First-principles data

## Ir2Be [I4/mmm], (110) surface
PBE results
E_vac − E_F: 5.4 eV

## L21 Ru2CrGe
PBEsol results
calculated electronic band gap: 0.0 eV

## hexagonal NiGe [No. 191], spin-unpolarized
r²SCAN results
calculated density: 7.90 g cm⁻³
E_coh per atom: 4.48 eV atom⁻¹
N(E_F): 0.346 per eV per atom

## CuNi2S4 [Fd-3m]
PBE results
ΔH_f: -0.3 eV atom⁻¹